{"formula": "β-Si3N4(0001) with 6.0 OH and 6.0 NH per nm², carrying the product of O-H* + Ru(EtCp)(NC4H4) → O-Ru(EtCp)* + pyrrole", "case": "reaction Ru(EtCp)* + H2 → RuH* + EtCpH, A = 1.50 nm² per cell", "xc": "r2SCAN+rVV10", "remark": "the saddle may be that of another motion; the slab has a lower form", "d_TS(H–C) of the bond formed in the reaction [Å]": 1.14, "d_TS(Ru–H) of the bond formed in the reaction [Å]": 1.63, "interatomic H–H distance at the TS for a bond that breaks [Å]": 3.03, "lower bound on ν_imag of the transition state [cm^-1]": 1171}